Calculated properties

1. Sc3MnCu2Pb3 (Amm2): DFT-PBEsol (remark: doubtful: the cell and its end members may not have kept one structure) energy of mixing from ScCuPb and ScMnPb in the P-62m structure 13.65 meV/atom
2. YGaI (P3̄m1), free-standing 2D crystal, 1 layer: rVV10 work function 4.27 eV